Calculated properties

Sn2TiS3Se3 [P3m1], at 2 GPa by BEEF-vdW -> volume 23 Å³/atom